{"compound": "Li2ZnF4", "space_group": "Cmmm", "system": "no spin", "method": "r2SCAN+U", "cell volume per atom [Å3/atom]": 10.3}